monoclinic zirconium dioxide (P2$_{1}$/c), substitutional Cl on the O site adjacent to interstitial O, charge -1, on the O site with 3 Zr at 2.05 to 2.16 Å, atom: Zr with 6 O at 2.07 to 2.19 Å and 1 Cl at 2.49 Å, 2.3 Å from the defect; PBEsol ΔSCF on r2SCAN geometries (remark: such values missed their lab check, which had only other elements); core-level Zr 3d binding-energy shift (relative to the perfect crystal) -0.05 eV
zircon-type ZrSiO$_{4}$, Zr vacancy, charge +1, spin 1/2, about C1 symmetry, nucleus: Zr with 8 O at 2.09 to 2.30 Å, 4.21 Å from the atom with the most spin; HSE (remark: the state is in doubt); quadrupole coupling eQVzz/h of ⁹¹Zr -26.9 MHz; field-gradient asymmetry η 0.50; net spin on the atom (in its Voronoi cell) 0.000 electrons
α-PbO2-type TiO2 with 2 Lu for Ti and 1 O vacancy in 12 formula units, lowest arrangement found, stress-free; r2SCAN+rVV10 (remark: this method missed its lab check; the rutile cell can't hold a distortion that may lower it; the α-PbO2-type cell is partly reconstructed; these methods wrongly put other TiO2 phases below rutile; the α-PbO2-type cell's phonons weren't tested); energy relative to the rutile phase -60.7 meV per formula unit
GaAs(110) surface without adsorbates, reaction P (adatom) + As (top layer) → P (top layer) + As (adatom) (incorporation of an adatom), in-plane supercell area 1.35 nm²; r2SCAN+rVV10; Bader charge of the P atom (as an adatom) -0.36 e; Bader charge of the P atom (in the top layer) -0.65 e
AlMe3 adsorbed on amorphous HfO2 with 6.7 F per nm², molecular adsorption, coverage 0.84 nm⁻²; rev-vdW-DF2//r2SCAN+rVV10 (remark: not checked against measurements; one small patch, and a learned potential made the glass; counts from the monomer, though the vapour can be largely dimers; the surface is metastable, as it has a lower form); adsorption energy (negative if bound) -1.38 eV
hydroxylated wz-ZnO(0001) with 5.6 bridging OH per nm², reaction O-H* + MoO2Cl2 → O-MoO2Cl* + HCl (first ligand exchange), in-plane supercell area 1.08 nm²; rev-vdW-DF2//r2SCAN+rVV10 (remark: not checked against measurements; the polar slab has an unscreened field); reaction energy (from the separated reactants to the separated products) -1.37 eV; reaction energy (from the separated reactants to the separated products, at the best site found) -1.66 eV; reaction energy (from the separated reactants to the adsorbed products, before desorption) -1.67 eV; desorption energy of the gaseous product 0.30 eV
Si substituting for Al at the Σ3 (112)[1-10] symmetric tilt grain boundary in CsCl-type RhAl, one solute atom per 0.87 nm²; RPBE (remark: not checked against measurements); segregation energy from a substitutional site in bulk RhAl (negative if bound) (most stable site) -0.34 eV
wurtzite GaN co-doped with Zn (16.7% of cation sites) and Ta (8.33% of cation sites), stress-free, Ga$_{36}$Zn$_{8}$Ta$_{4}$N$_{48}$ SQS supercell, one configuration; LDA (remark: not checked against measurements); lattice constant a 3.187 Å; lattice constant c 5.166 Å
co-substituted antipolar Pbca-Hf$_{0.5}$Zr$_{0.5}$O$_{2}$ with Nb at a cation fraction of 12.5% and N at an anion fraction of 6.25%, stress-free, Hf$_{14}$Zr$_{14}$Nb$_{4}$O$_{60}$N$_{4}$ SQS supercell, one configuration; r2SCAN+rVV10; effective coordination number of N 3.8; mean bond length of N 2.100 Å; effective coordination number of O 3.4; mean bond length of O 2.133 Å
Ta(NtBu)(NEt2)3 adsorbed on amorphous Al2O3 with 7.2 F per nm², molecular adsorption, coverage 0.45 nm⁻²; r2SCAN+rVV10 (remark: one small patch, and a learned potential made the glass; the surface is metastable, as it has a lower form; a bond of the surface opens); net Bader charge on the adsorbate 0.09 e; vacuum level shift on adsorption -1.01 eV
β-silicon nitride (P6$_{3}$/m), Ag interstitial defect; DD-RSH-CAM (remark: a lower state may be missing; this method missed its lab check on levels); zero phonon line (hole capture at charge 0) 5.33 eV; relaxation energy (hole capture at charge 0) 0.81 eV; mean phonon energy (hole capture at charge 0) 79 meV; lower bound on the Huang Rhys factor (hole capture at charge 0) 10.2; classical barrier to nonradiative capture (hole capture at charge 0) 6.37 eV; emission peak if radiative (hole capture at charge 0) 4.53 eV
H/Si(001)-(2×1), H-covered everywhere but the reaction site, reaction SiHCl3(g) → SiHCl2* + Cl* (dissociative adsorption) at the two atoms of one dimer (bare Si and bare Si), in-plane supercell area 2.36 nm²; RPBE//r2SCAN+rVV10 (remark: not checked against measurements); adsorption energy before reaction (negative if bound) 0.15 eV; reaction energy (from the separated reactants to the product) -1.52 eV